Simulation summary

formula  case  theory  remark  mean reaction energy (from zero up to this coverage) [eV]
initially bare anatase TiO2(101), after replacing 0.9 O per nm² by S  reaction O(surface) + H2S(g) → S(surface) + H2O(g), 1.16 nm² supercell  RPBE//r2SCAN+rVV10  not checked against measurements  0.37